First-principles data

With LAK + Boltzmann transport with a constant mean free path, we obtain for rhombohedral Ta2Be17 in R-3m (cell and coordinates from the r²SCAN meta-GGA) (remark: the same calculation in r2SCAN missed its lab check) an apparent carrier density from the size of the mean Hall coefficient at 295 K of 2.13 ×10²² cm⁻³ and a Hall mobility at 295 K per nm of mean free path of 1.87 cm²/(V s).